Calculated properties

DFT-r2SCAN gives Zr2NbRu5Si2 in P4/mbm a mean Bader basin volume (Zr) of 13.2 Å³, a mean Bader basin volume (Nb) of 13.4 Å³, a mean Bader basin volume (Ru) of 18.8 Å³ and a mean Bader basin volume (Si) of 10.2 Å³.
DFT-r2SCAN gives CaRuSi$_2$ in P2$_1$/m a mean Bader basin volume (Ca) of 13.4 Å³, a mean Bader basin volume (Ru) of 21.8 Å³ and a mean Bader basin volume (Si) of 18.5 Å³.
DFT-r2SCAN gives Mg$_2$Rh$_4$GaGe in P4/mmm a mean Bader basin volume (Mg) of 4.8 Å³, a mean Bader basin volume (Rh) of 18.8 Å³, a mean Bader basin volume (Ga) of 12.2 Å³ and a mean Bader basin volume (Ge) of 13.6 Å³.
r2SCAN+rVV10 gives BiIn$_3$S$_6$ in P2$_1$/m a mean Bader basin volume (Bi) of 21.3 Å³, a mean Bader basin volume (In) of 16.0 Å³ and a mean Bader basin volume (S) of 26.9 Å³.
r2SCAN+rVV10 predicts that Dy$_4$N$_2$Te$_3$ in P2$_1$/c has a mean Bader basin volume (Dy) of 17.0 Å³, a mean Bader basin volume (N) of 17.2 Å³ and a mean Bader basin volume (Te) of 42.5 Å³.
DFT-r2SCAN gives Zr$_2$V$_2$FeCo in Amm2 a mean Bader basin volume (Zr) of 15.1 Å³, a mean Bader basin volume (V) of 14.7 Å³, a mean Bader basin volume (Fe) of 17.2 Å³ and a mean Bader basin volume (Co) of 16.3 Å³.
r2SCAN+rVV10 predicts that C14H13IN2O5 in Cc has a mean Bader basin volume (C) of 9.1 Å³, a mean Bader basin volume (H) of 6.4 Å³, a mean Bader basin volume (O) of 14.9 Å³, a mean Bader basin volume (N) of 11.8 Å³ and a mean Bader basin volume (I) of 39.8 Å³.
r2SCAN+rVV10 predicts that CaLa2MgO in P4/mmm has a mean Bader basin volume (Ca) of 16.3 Å³, a mean Bader basin volume (La) of 31.1 Å³, a mean Bader basin volume (Mg) of 36.3 Å³ and a mean Bader basin volume (O) of 14.2 Å³.
r2SCAN+rVV10 predicts that MgBrCl in C2/m has a mean Bader basin volume (Mg) of 5.6 Å³, a mean Bader basin volume (Br) of 36.4 Å³ and a mean Bader basin volume (Cl) of 31.1 Å³.
r2SCAN+rVV10 predicts that LiPaAt$_6$ in C2 has a mean Bader basin volume (Li) of 4.3 Å³, a mean Bader basin volume (Pa) of 22.1 Å³ and a mean Bader basin volume (At) of 53.0 Å³.
DFT-r2SCAN predicts that HfSiAs in P4/nmm has a mean Bader basin volume (Hf) of 13.3 Å³, a mean Bader basin volume (Si) of 17.8 Å³ and a mean Bader basin volume (As) of 21.9 Å³.
r2SCAN+rVV10 gives Sn6P2Se3S in C2/m a mean Bader basin volume (Sn) of 21.7 Å³, a mean Bader basin volume (P) of 24.8 Å³, a mean Bader basin volume (Se) of 28.4 Å³ and a mean Bader basin volume (S) of 25.6 Å³.